DFT results

AlNi (Pm-3m), F at a vacancy trap on the Al sublattice by DFT-r2SCAN (remark: not checked against measurements; the lone vacancy reconstructs, with one Ni atom moved from its own site to a site of Al) → log10 of the vacancy concentration per host atom required to trap 50% of the F at 100 °C -27.1, log10 of the vacancy concentration per host atom required to trap 50% of the F at 400 °C -15.2, log10 of the vacancy concentration per host atom required to trap 50% of the F at 800 °C -9.7
Si:HfO₂ in the non-polar Pbcn phase, 6.25% Si on cation sites, in-plane lattice fixed to the polar phase's (001) plane at +3% biaxial strain, most stable orientation of this phase, one Hf₃₀Si₂O₆₄ special quasirandom structure by r2SCAN+rVV10 → Si effective coordination number 5.4, mean interatomic distance from Si to its bonded neighbors 1.786 angstrom, Hf effective coordination number 5.9, mean interatomic distance from Hf to its bonded neighbors 2.092 angstrom, O effective coordination number 2.8, mean interatomic distance from O to its bonded neighbors 2.057 angstrom
gaseous SnCl2(OtBu), name: (tert-butoxo)dichlorotin by binary-encounter-Bethe (BEB) theory on Hartree-Fock orbitals with an ωB97M-V threshold (remark: not checked against measurements) → electron-impact ionization rate constant (Maxwellian EEDF, T_e = 2 eV) 3.3e-16 m³/s, electron-impact ionization rate constant (Maxwellian EEDF, T_e = 3 eV) 3.1e-15 m³/s, electron-impact ionization rate constant (Maxwellian EEDF, T_e = 5 eV) 2.3e-14 m³/s, electron-impact ionization rate constant (Maxwellian EEDF, T_e = 10 eV) 1.3e-13 m³/s
cubic Y2O3 (Ia-3), vanadium (V, which isn't a vacancy) on Y's site, on the 24d site with 6 O neighbours at a mean 2.28 Å by DD-RSH-CAM (remark: this method missed its lab check on levels) → emission FWHM at 300 K for electron capture in charge state +1 0.89 eV
4H-SiC(000-1) surface with each topmost C atom terminated by one H, band of the bend of CH bonded to three Si (mixed with the antisymmetric Si-C stretch of CH bonded to three Si; 11 modes per cell), cell area 1.0 nm² by rev-vdW-DF2 (remark: not checked against measurements) → infrared intensity per cell for polarization perpendicular to the surface 0.0 km/mol
a-InGaZnO (In:Ga:Zn = 2:3:1), Ga atom (bonded to 5 O; 2.82 Å from the defect) at interstitial H (charge -1; as H on metal; nearest metals Zn at 1.6 Å, Ga at 1.9 Å, Zn at 2.3 Å, Ga at 2.8 Å and Ga at 3.0 Å) by DFT-r2SCAN (remark: not checked against measurements; a learned potential made the glass; usually not the lowest form at this charge; without the cell's charged background, about 0.2 eV higher per unit of positive charge; with the core hole its sign may differ) → Ga 1s BE shift (initial state only) vs. mean Ga BE of the defect-free film -0.13 eV, Ga 1s binding energy shift without final-state effects, relative to the same atom in the absence of the defect -0.55 eV
GaInO₄Zn (P2/m), Ga–vacancy defect pair (Ga_Zn–V_In), Ga and Zn ordered in rows, charge -1, spin 1/2, on the In site with 6 O at a mean 2.19 Å, about Cs symmetry, nucleus: In with 6 O at 2.15 to 2.21 Å, 3.83 Å from the atom with the most spin by DFT-HSE06 (remark: the isotropic part lacks core polarization) → isotropic part of the ¹¹⁵In hyperfine interaction -2.29 MHz, b(¹¹⁵In) (A∥ = a + 2b) 0.39 MHz
Li2AgSn (F-43m), (111) top surface, current in that plane and perpendicular to [10-1], single crystal with fully diffuse surfaces by r2SCAN + a Boltzmann size-effect model (remark: not checked against measurements; its bulk resistivity comes from a calculation that missed its lab check) → ρ_film (5 nm, 295 K) 21.6 micro-ohm cm, ρ_film (10 nm, 295 K) 15.3 micro-ohm cm, ρ_film (20 nm, 295 K) 12.0 micro-ohm cm
thermal ALD of RhAl on Al/Rh-terminated RhAl(110) from Rh(C2H4)2Cp, then Al(CH3)3, then H2, doses: 10 Pa for 2 s then 100 Pa for 10 s then 100 Pa for 10 s, with 5 s purges by a mean-field microkinetic model on r2SCAN+rVV10//rev-vdW-DF2 (worse than guessing on published processes) (remark: this model missed its lab check; the model has no sink for the precursor's carbon, so any that stays limits growth; growth, off the film's composition; the co-reactant alone keeps depositing its own metal) → net Al GPC at 400 °C 9.9 atoms/nm², net Rh GPC at 400 °C 1.8 atoms/nm²
regular N atom near the interface of nitrided SiO2 on the polar faces of 4H-SiC, 1.1 Å into the amorphous SiO2 from interface 1, the Si face, (0001), of 4H-SiC against nitrided SiO2, total charge +1, reaction: H in a bond of the channel → H on the interface's N by HISS + transition-state theory with a kT/h prefactor (remark: one path at one site in one model; the products have a lower arrangement; not checked against measurements) → zero-point-corrected log10 of the reverse reaction rate in s⁻¹ at 125 °C -2.6, zero-point-corrected log10 of the reverse reaction rate in s⁻¹ at 400 °C 4.0
the aqueous conversion of [MoO3(C6H4NO2)(H2O)]⁻ (distorted octahedral, singlet, ligand bound by 1 carboxyl O and 1 ring N) to [MoO3(C6H4NO2)]⁻ (trigonal bipyramidal, singlet, ligand bound by 1 carboxyl O and 1 ring N), balanced by liquid water; ligand, in any protonation state: picolinate by PBE0-D3(BJ)/SMD//B3LYP-D4 with no outer waters (remark: not checked against measurements) → standard Gibbs free energy change at 25 °C -10.0 kJ mol⁻¹
surface dissociation step CH₃N* + * → CH₃* + N* on Ni/Si-terminated NiSi(111) by harmonic transition-state theory on rev-vdW-DF2 (remark: this method missed its lab check on barriers) → 200 °C forward rate constant, log10(k/s⁻¹) -8.7, 300 °C forward rate constant, log10(k/s⁻¹) -4.8, 400 °C forward rate constant, log10(k/s⁻¹) -2.1, log₁₀(k_−1/s⁻¹), reverse step, per site with θ = 1 for each reacting adsorbate, T = 300 °C -9.6